Calculated properties

| formula | symmetry | method | result |
|---|---|---|---|
| TaCu2F8 | P-3m1, trigonal | r2SCAN+U | interband ε2 (3 eV) 0.00; interband ε2 (5 eV) 0.29 |
| Ni4La11Ge6 | C2/m, monoclinic | DFT-r2SCAN | interband ε2 (0.5 eV) 39; interband ε2 (0.75 eV) 26; interband ε2 (1 eV) 27; interband ε2 (1.25 eV) 29; interband ε2 (1.5 eV) 24; interband ε2 (2 eV) 18 |
| Al3PdLa | I-4m2, tetragonal | DFT-r2SCAN | interband ε2 (0.5 eV) 53; interband ε2 (0.75 eV) 41; interband ε2 (1 eV) 21; interband ε2 (1.25 eV) 18; interband ε2 (1.5 eV) 17; interband ε2 (2 eV) 17 |
| MgRh3Sn2 | Cmmm | DFT-r2SCAN | interband ε2 (0.5 eV) 46; interband ε2 (0.75 eV) 23; interband ε2 (1 eV) 20; interband ε2 (1.25 eV) 19; interband ε2 (1.5 eV) 16; interband ε2 (2 eV) 14 |
| Ag3Au4Zn2 | C2/m | DFT-r2SCAN | interband ε2 (0.5 eV) 89; interband ε2 (0.75 eV) 53; interband ε2 (1 eV) 35; interband ε2 (1.25 eV) 15; interband ε2 (1.5 eV) 7.6; interband ε2 (2 eV) 4.0 |
| GaIr3Sc4 | P4/mmm, tetragonal | DFT-r2SCAN | interband ε2 (3 eV) 9.2; interband ε2 (5 eV) 16 |
| Zn2Au3Cu4 | P-1, triclinic | DFT-r2SCAN | interband ε2 (0.5 eV) 79; interband ε2 (0.75 eV) 35; interband ε2 (1 eV) 20; interband ε2 (1.25 eV) 9.2; interband ε2 (1.5 eV) 5.6; interband ε2 (2 eV) 4.0 |
| PtNiMo3N | P2_13, cubic | DFT-r2SCAN | interband ε2 (3 eV) 23; interband ε2 (5 eV) 11 |
| Zn3PtBa | Cmcm, orthorhombic | DFT-r2SCAN | interband ε2 (3 eV) 6.7; interband ε2 (5 eV) 5.4 |
| AlBa4Sb4 | P4_2/nmc, tetragonal | r2SCAN+rVV10 | interband ε2 (0.5 eV) 13; interband ε2 (0.75 eV) 4.1; interband ε2 (1 eV) 2.3; interband ε2 (1.25 eV) 2.8; interband ε2 (1.5 eV) 4.2; interband ε2 (2 eV) 5.1 |
| Hf2RuRh | Pmma | DFT-r2SCAN | interband ε2 (0.5 eV) 66; interband ε2 (0.75 eV) 30; interband ε2 (1 eV) 19; interband ε2 (1.25 eV) 18; interband ε2 (1.5 eV) 15; interband ε2 (2 eV) 14 |
| AgCaSi2 | Cmcm, orthorhombic | DFT-r2SCAN | interband ε2 (3 eV) 13; interband ε2 (5 eV) 7.7 |